PbZnCu2Se4 (space group I-4); PET-OMAD-S (machine-learned potential); V/N: 23.3 Å3/atom
FeNdSi3 (space group Fmm2); BEEF-vdW; V/N: 16.4 Å3/atom
LaZrCo2Ga2 (space group P-3m1); hybrid DFT (HSE06); V/N: 18.6 Å3/atom
TiMoSiGe3 (space group C2); AM05; V/N: 14.7 Å3/atom
double perovskite AlLiK2H6; PET-OMat-S (machine-learned potential); V/N: 12.0 Å3/atom
Hf2CuNi3Al2 (space group P-4m2); PET-OMat-S (machine-learned potential); V/N: 14.2 Å3/atom
In3AlAs2Sb2 (space group Cmm2), +1% uniaxial strain along [010]; DFT-PBEsol; V/N: 30.0 Å3/atom
In2Sc2AlN5 (space group R3m); hybrid DFT (HSE06); V/N: 11.2 Å3/atom